Computed values

Within HSE06, the (110) surface of Mo1 Pt5 V4 (P4/mmm) (5.7 Å film) is found to have a vacuum work function of 4.70 eV.
The (100) surface of Al2 Sn2 Sr3 (Immm) (11.1 Å film) was studied in r²SCAN+SOC, where its vacuum work function equals 3.56 eV.
Within r²SCAN+D3(BJ)-ATM, the (110) surface of In1 Mg2 Y3 (P4/mmm) (8.0 Å film) is found to have a vacuum work function of 3.75 eV.
Within r2SCAN, the (0001) surface of Ba3 Cr1 N3 (P6<sub>3</sub>/m) (13.5 Å film) is found to have a vacuum work function of 2.16 eV.
Within MVS, the (11-20) surface of Ir3 Zn1 (P-6m2) (6.8 Å film) is found to have a vacuum work function of 4.48 eV.
Within MS0, the (0001) surface of hcp Sn (P63/mmc) (21.3 Å film) is found to have a vacuum work function of 3.94 eV. In experiments on Sn (A5, I41/amd), the work function is 4.31 eV (photoelectric).
The (110) surface of MnRuIrGe (F-43m) (6.3 Å film) was studied in PBEsol, where its vacuum work function equals 4.79 eV.
Within PBEsol, the (001) surface of Mg5In2Sn2 (C2/m) (6.2 Å film) is found to have a vacuum work function of 3.87 eV.
The (100) surface of Pt1 Ru1 Ta2 (I4/mmm) (8.1 Å film) was studied in r2SCAN, where its vacuum work function equals 4.58 eV.
The (10-10) surface of Cr1 Rh5 (P-62m) (12.0 Å film) was studied in r2SCAN, where its vacuum work function equals 4.43 eV.
The (11-20) surface of Ba1 In1 O6 Te1 (P312) (10.9 Å film) was studied in PBEsol, where its vacuum work function equals 7.11 eV.
Within PBEsol, the (010) surface of Hf3Zr6N (Cmc21) (8.4 Å film) is found to have a vacuum work function of 3.60 eV.
Within HSE06, the (100) surface of As2 Gd1 Ni4 (P4<sub>2</sub>/mnm) (7.2 Å film) (remark: doubtful) is found to have a vacuum work function of 4.64 eV.
The (100) surface of Au2 Ga1 La1 Si1 (P4/nmm) (4.3 Å film) was studied in r2SCAN, where its vacuum work function equals 3.94 eV.
Within mBEEF, the (11-20) surface of Ir1 K1 S2 (R-3m) (5.6 Å film) is found to have a vacuum work function of 3.68 eV.
The (11-20) surface of S3 Sc2 Y1 (P-3m1) (5.6 Å film) was studied in PBEsol, where its vacuum work function equals 2.81 eV.
The (110) surface of C2 O1 Sc8 (C2/m) (16.8 Å film) was studied in HSE06, where its vacuum work function equals 3.02 eV.
The (100) surface of In1 Pt2 Ti2 (P4/mbm) (7.4 Å film) was studied in vdW-DF-C09, where its vacuum work function equals 4.04 eV.
A (101) film of Ti5Sb3 (about 7 Å thick) was studied in LDA, where its vacuum work function equals 3.86 eV.
Within r2SCAN, the (11-20) surface of CoNi3Cu3 (R3m) (4.9 Å film) is found to have a vacuum work function of 4.37 eV.
A film with its surfaces parallel to the (100) planes of Ag12 Au2 In5 (about 13 Å thick (on the ordered crystal's own axes), with Pd for the outermost In) was studied in PBEsol, where its vacuum work function equals 4.47 eV.
Within LDA, a 2D slab of Ni1 S1 Te1 (P3m1) (1 layer) (remark: doubtful) is found to have a vacuum work function of 4.65 eV.
Within HSE06, a Bi atom occupying a Ti lattice site in a sheet of Hf1 Te6 Ti2 (1 in 8) is found to have a vacuum work function of 5.07 eV.
The (10-10) surface of Ca3Pd2In3Ge (P-62m) (6.6 Å film) was studied in r²SCAN+D3(BJ)-ATM, where its vacuum work function equals 2.96 eV.